Computed values

crystal & space group & case & theory & result \\
\hline
rubidium lithium molybdate (RbLiMoO$_{4}$) & P31c & - & r2SCAN & volume per atom 18 A^3/atom \\
YHfNO$_{2}$ & I2$_{1}$2$_{1}$2$_{1}$ & - & HSE06 & calculated VBM–CBM gap 3.6 eV \\
Ta$_{2}$Nb$_{2}$CN$_{3}$ & Cm & -3% strain applied along the [100] axis & LDA & density of electronic states g(E) within roughly 0.2 eV on either side of the Fermi level 0.321 states/eV per atom \\
Y4RuNi3 & I4/mmm & -0.75% biaxial strain in the (001) plane & SevenNet-0 (machine-learned potential) & volume per atom 19 A^3/atom \\
TaNb$_{2}$MoS$_{8}$ & Pmm2 & - & r2SCAN+D3(BJ) & unit-cell parameter a 3.292 Å; lattice parameter b 12.20 Å; c-axis length 5.711 Å; crystallographic density D$_{x}$ 5.207 g/cc; mean nearest-neighbour distance 2.443 Å; minimum first-shell coordination distance d$_{min}$ of S 2.426 Å \\
Hf$_{4}$FeCu$_{3}$ & P4/mmm & - & PBEsol+SOC & net magnetic moment μ 0.1 Bohr magnetons per atom \\
Ti$_{5}$W & Amm2 & - & PET-OMat-S (machine-learned potential) & B$_{0}$ 120 GPa \\
HfS & I41md & - & r2SCAN & calculated VBM–CBM gap 0.2 eV \\